Simulation summary

compound & symmetry & functional & result \\
\hline
KNaCeF6 & P-3 & r2SCAN meta-GGA & K 3p electron count per atom (filled states) 6.0; potassium 3p band centre (filled states only, valence band top at zero) -8.86 eV; Ce 5d electron count per atom (filled states) 1.2; cerium 5d band centre (filled states only, valence band top at zero) -2.20 eV; Ce 4f electron count per atom (filled states) 0.7; cerium 4f band centre (filled states only, valence band top at zero) -1.15 eV \\
C12H14AgN3O3S & Pc & r2SCAN+rVV10 & m* of holes at 5° from the c-axis 2.1 m₀; hole mass 5° off the bc-plane normal 6.4 m₀ \\
Ba6AsS4 & Cmcm & r2SCAN+rVV10 & net magnetization 0.028 T; spin polarization at E$_F$ 37 % \\
cubic Rb$_2$MnGeBr$_6$ & Fm$\bar{3}$m, #225 & r2SCAN+U+rVV10 & Ge 4p electron count per atom (filled states) 1.6; Br 4p electron count per atom (filled states) 5.6; bromine 4p band centre (filled states only, valence band top at zero) -2.33 eV \\